Calculated properties

Calculations on the Siᵢ defect in rutile GeO₂ (atoms exchanged with reservoirs of the pure elements) with rev-vdW-DF2 with HSE06 band edges (remark: a lower state may be missing; an unsure finite-size correction; not checked against measurements) yield a midgap formation energy of -1.08 eV and a favoured charge state with the Fermi energy at the middle of the band gap of 4 e.